The (100) surface of Pd2GeSi in Pmn21 (5.2 Å film) was studied in r²SCAN (remark: doubtful: it includes the strain energy of another functional's geometry), where its surface energy equals 1.26 J/m2. an α-Bi(11-20) slab (6.9 Å film) was studied in GGA-PBE, where its surface energy equals 0.38 J/m2. Measurements on Bi (phase not stated) find a mean surface energy of 0.55 J/m² (523 K, approximate value). a MgZn2O3(010) slab in Imm2 (19.4 Å film) was studied in GGA-PBEsol, where its surface energy equals 1.07 J/m2. an In3GaAlAs5(11-20) slab in R3m (4.2 Å film) was studied in MACE-MPA-0 (machine-learned potential), where its surface energy equals 0.42 J/m2. Within DFT-LDA, a TiNiSi2(100) slab in Pmn2_1 (3.8 Å film) (remark: doubtful: it includes the strain energy of another functional's geometry) is found to have a surface energy of 1.82 J/m2. an alpha-cristobalite GeO2(001) slab in P4_12_12 (7.3 Å film) was studied in GGA-PBE, where its surface energy equals 1.36 J/m2. The (100) surface of TiCuAl2 in Pmn21 (4.1 Å film) was studied in PET-OMAD-S (machine-learned potential), where its surface energy equals 1.68 J/m2. Within r²SCAN, the (110) surface of rock-salt ZrN in Fm-3m (4.8 Å film) is found to have a surface energy of 2.93 J/m2. Within CHGNet 0.3.0 (machine-learned potential), a BaCaF4(11-20) slab in R-3m (4.2 Å film) is found to have a surface energy of 0.34 J/m2. Within PET-OMat-S (machine-learned potential), a V2CO(11-20) slab in R-3m (4.4 Å film) is found to have a surface energy of 2.08 J/m2. Within GGA-PBEsol, a CoCuAl3(11-20) slab in P3m1 (4.0 Å film) is found to have a surface energy of 1.77 J/m2. a Fe(111) slab in Fm-3m (11.8 Å film) was studied in EAM (force field), where its surface energy equals 1.25 J/m2. In the lab, Fe (phase not stated) shows a mean surface energy of 2.08 J/m² (at the melting point). Within GGA-PBE, a HfWN2(11-20) slab in P-6m2 (5.9 Å film) is found to have a surface energy of 2.35 J/m2. a GeSiO4(001) slab in P2_1 (7.1 Å film) was studied in GGA-PBE, where its surface energy equals 1.45 J/m2. a Pb5SSe2Te2(010) slab in R3m (6.6 Å film) was studied in DFT-LDA (remark: doubtful: it includes the strain energy of another functional's geometry), where its surface energy equals 0.54 J/m2. The (100) surface of HfTiO4 in I-4m2 (5.8 Å film) was studied in rSCAN (remark: doubtful: it includes the strain energy of another functional's geometry), where its surface energy equals 0.99 J/m2. The (001) surface of PdNiSi2 in P21 (4.6 Å film) was studied in GGA-PBE (remark: doubtful: it includes the strain energy of another functional's geometry), where its surface energy equals 0.67 J/m2. a fluorite-type NiSi2(111) slab (15.6 Å film) was studied in DFT-LDA (remark: doubtful: it includes the strain energy of another functional's geometry), where its surface energy equals 1.34 J/m2. a Ge2SiN4(010) slab in P2_1/m (7.6 Å film) was studied in GGA-PBE, where its surface energy equals 2.14 J/m2. Within GGA-PBE, a CrFeB8(110) slab in P2/m (7.4 Å film) (remark: doubtful) is found to have a surface energy of 1.87 J/m2. Within GGA-PBE, a LaBi3(111) slab in Pm-3m (8.7 Å film) is found to have a surface energy of 0.38 J/m2. Within r2SCAN+D4, an AuAlAsBr(010) slab in Cc (22.8 Å film) (remark: doubtful: it includes the strain energy of another functional's geometry) is found to have a surface energy of 0.42 J/m2. Within GGA-PBEsol, a hexagonal close-packed Ru(10-10) slab (7.0 Å film) is found to have a surface energy of 3.37 J/m2. a Ga2SbBi(11-20) slab in R3m (8.9 Å film) was studied in GGA-PBEsol (remark: doubtful: it includes the strain energy of another functional's geometry), where its surface energy equals 0.47 J/m2.